Calculated properties

1. the aqueous cleavage of the Zr-O bond of Zr(OH)3-OZr(OH)3 (a cluster model of ZrO2) by water, 3 further explicit waters, in pure water, hydrolysis: ωB97M-V/SMD//B3LYP-D4 (remark: this method missed its lab check; the metal has fewer neighbors than in many solids, so may react far more easily than its film; the metal may hold too few waters; ωB97M-V's barriers on metals are below measured ones; forms with a further bridge, which can be much lower, were left out) Gibbs free energy barrier at 25 °C (largest rise from the reactants or any preceding minimum) 54.5 kJ/mol, log₁₀(k_TST/s⁻¹) per bond (pure H₂O, 25 °C) 3.2
2. gaseous SiOI2, name: diiodooxosilicon: ωB97M-V without VV10//ωB97X-D3(BJ) total dipole moment 3.79 D